We ran DFT-r2SCAN on orthorhombic PtNa2Se2 in Cmc21 and found that its V/N is 22.5 Å^3/atom.
When trigonal MgCd2STe2 in P3m1 is calculated with MS-PBEl, the hole conductivity effective mass (directional harmonic mean) is 0.294 mₑ.